bare Pt(111) slab, surface Pt atom (bonded to H and 9 Pt; level with the adsorbate-free surface's top heavy atom; one of 3 alike) beside reacted SiHCl3 (split into Cl3Si (on Pt) and H (on Pt)), coverage 0.94 per nm² by RPBE ΔSCF on r2SCAN+rVV10 geometries (remark: its lab check passed, but had no case like this; other products may be lower) → core-level Pt 4f7/2 binding energy (from the Fermi level, calibrated to one measured line) 70.81 eV, core-level Pt 4f7/2 binding-energy shift (relative to the substrate's own line) -0.25 eV